Calculated properties

| crystal | system | theory | remark | result |
|---|---|---|---|---|
| Ti on Ga's site near the interface of amorphous Al2O3 on β-Ga2O3(-201) | 2.3 Å into the β-Ga2O3 from interface 1 | TASK | one site in one model | transition level above valence band of β-Ga2O3 (+1/0) 3.30 eV |
| oxygen vacancy with an added nitrogen atom near the interface of amorphous SiO$_{2}$ deposited on β-Ga$_{2}$O$_{3}$($\bar{2}$01) | 1.0 Å into the β-Ga2O3 from interface 1 | HISS | one site in one model; a metastable level in HSE06; includes a wider rearrangement of the stack; the same calculation in HSE06 missed its lab check | transition level above valence band of β-Ga2O3 (+2/+1) 2.39 eV; transition level above valence band of β-Ga2O3 (+1/0) 2.09 eV |